Relaxed structures from a DFT study of the aqueous cleavage of the Si-O bond of Si(OH)2-O in the ring Si(OH)2O(SiH2O)2 (a cluster model of strained SiO2) by HF with H3PO4; 3 further explicit waters, its parts already together

They can include metastable forms and fragments. Learned potentials proposed many of the starting structures.

The reactants' complex (1 F, 16 H, 12 O, 1 P and 3 Si atoms, singlet), relaxed in B3LYP-D4 in a continuum of water:
33
pbc="F F F"
O -1.239 0.272 -0.59
Si 0.065 0.919 -1.323
O 0.834 1.993 -0.397
O -0.322 1.649 -2.733
Si -0.059 1.312 -4.327
O 0.819 -0.087 -4.353
Si 1.44 -1.057 -3.177
O 1.033 -0.359 -1.723
F -2.906 1.762 0.564
O -0.643 -3.185 2.884
P -0.773 -1.71 2.329
O 0.632 -1.016 2.382
O -1.155 -1.909 0.823
O -1.758 -0.978 3.164
O 0.635 1.774 2.277
O 2.326 -1.458 0.554
O -1.989 1.61 2.728
H -1.931 0.877 -0.163
H 0.789 1.935 0.594
H -1.348 1.099 -5.01
H 0.722 2.402 -4.939
H 0.83 -2.395 -3.26
H 2.909 -1.104 -3.281
H -1.977 0.629 2.948
H -0.018 -3.766 2.415
H 1.317 -1.25 1.64
H -1.186 -1.068 0.258
H 0.783 0.819 2.454
H 1.263 2.259 2.834
H 2.457 -2.405 0.384
H 1.928 -1.101 -0.268
H -2.457 1.702 1.688
H -1.021 1.836 2.621

The products' complex (1 F, 16 H, 12 O, 1 P and 3 Si atoms, singlet), relaxed in B3LYP-D4 in a continuum of water:
33
pbc="F F F"
O 1.593 1.206 -1.538
Si 2.761 1.116 -0.407
O 2.386 1.856 0.975
O 3.171 -0.432 -0.234
Si 2.923 -2.051 -0.294
O 1.827 -2.487 0.837
Si 1.114 -2.275 2.297
O -0.214 -1.306 2.163
F 4.076 1.873 -0.937
O -0.284 -0.635 -1.666
P -1.615 -0.289 -0.912
O -2.714 -0.498 -1.998
O -1.876 -1.439 0.127
O -1.601 1.07 -0.287
O -0.185 3.093 -1.451
O -5.182 -0.179 -1.316
O -0.052 1.323 1.909
H 0.993 2.021 -1.571
H 1.484 1.699 1.373
H 4.214 -2.703 -0.005
H 2.393 -2.422 -1.618
H 2.079 -1.658 3.232
H 0.629 -3.591 2.75
H -0.106 -0.31 2.182
H 0.439 0.063 -1.641
H -3.681 -0.371 -1.699
H -1.266 -1.433 0.928
H -0.838 2.454 -1.075
H -0.546 3.36 -2.31
H -5.51 -0.913 -0.771
H -5.307 0.614 -0.768
H -0.674 1.347 1.135
H -0.432 1.898 2.591

An intermediate (1 F, 16 H, 12 O, 1 P and 3 Si atoms, singlet), relaxed in B3LYP-D4 in a continuum of water:
33
pbc="F F F"
O 1.387 0.792 0.13
Si 1.157 -0.558 1.124
O 0.685 -2.047 0.477
O 1.486 -0.439 2.741
Si 0.788 -0.023 4.159
O -0.651 0.707 3.806
Si -1.383 0.857 2.333
O -0.56 -0.084 1.273
F 2.792 -1.027 0.809
O -0.297 -0.526 -3.041
P -1.145 0.37 -2.198
O -2.286 0.978 -3.063
O -0.372 1.588 -1.579
O -1.831 -0.391 -1.002
O -3.985 2.51 -1.869
O 1.222 -2.313 -2.062
O 3.641 -1.516 -1.757
H 2.284 0.882 -0.226
H -3.547 3.283 -1.477
H 1.654 0.935 4.875
H 0.538 -1.23 4.973
H -2.777 0.377 2.424
H -1.343 2.28 1.93
H -1.373 -0.301 -0.105
H -0.261 -2.232 0.579
H 0.988 -2.308 -1.074
H 0.341 1.334 -0.898
H 2.195 -1.985 -2.083
H -4.402 2.055 -1.119
H -2.951 1.583 -2.579
H 0.624 -1.588 -2.488
H 3.515 -1.281 -0.812
H 3.869 -0.684 -2.202
